DFT results

Task: estimate the r2SCAN+SOC result for the (110) surface of PtAg5 in P4/mmm (4.0 Å film) (remark: doubtful: it includes the strain energy of another functional's geometry).
Answer: surface energy 1.2 J/m²

Q: What does HSE06 hybrid DFT give for the (100) surface of TiSiO4 in P-421m (6.6 Å film)?
A: The surface energy is 0.8 J/m².

Task: estimate the r2SCAN meta-GGA result for a (110)-oriented orthorhombic BaSr2Pd2 surface in Cmc21 (13.2 Å thick).
Answer: surface energy 0.6 J/m²

Task: estimate the PET-OMAD-S (machine-learned potential) result for a (10-10)-oriented hexagonal YPt2Al surface in P63/mmc (7.5 Å thick).
Answer: surface energy 1.9 J/m²

Task: estimate the DFT (PBEsol) result for the (100) surface of MnAuAg in I4mm (8.3 Å film).
Answer: surface energy 1.6 J/m²

Q: What does DFT (PBEsol) give for a (001)-oriented orthorhombic iron tetraboride surface (7.5 Å thick)?
A: The surface energy is 2.9 J/m².

Task: estimate the HSE12 result for a (100)-oriented orthorhombic Rh3In surface in Pmmn (4.5 Å thick) (remark: doubtful: it includes the strain energy of another functional's geometry).
Answer: surface energy 1.4 J/m²

Task: estimate the HSE06 hybrid DFT result for a (10-10)-oriented rhombohedral TiNbMo4Ru2 surface in R-3m (3.8 Å thick) (remark: doubtful: it includes the strain energy of another functional's geometry).
Answer: surface energy 2.6 J/m²

Q: What does N12 give for the (10-10) surface of Y3Au5 in P-62m (12.6 Å film) (remark: doubtful: it includes the strain energy of another functional's geometry)?
A: The surface energy is 1.3 J/m².

Task: estimate the r2SCAN+rVV10 result for a (11-20)-oriented trigonal Mg7Pd2Ag surface in P3m1 (9.2 Å thick) (remark: doubtful: it includes the strain energy of another functional's geometry).
Answer: surface energy 0.8 J/m²

Task: estimate the r2SCAN meta-GGA result for the (11-20) surface of Mg2CdHgSe4 in P3m1 (4.3 Å film).
Answer: surface energy 0.3 J/m²

Q: What does r2SCAN+rVV10 give for a (111)-oriented L12 AgCu3 surface (8.6 Å thick) (remark: doubtful: it includes the strain energy of another functional's geometry)?
A: The surface energy is 1.5 J/m².